Simulation summary

r2SCAN+rVV10 predicts that K2ClBr (space group R-3m, No. 166) (-3% biaxial strain in the (0001) plane) has an energy relative to the unstrained cell of 5.109 meV/atom and a mean in-plane stress, positive in tension of -0.804 GPa.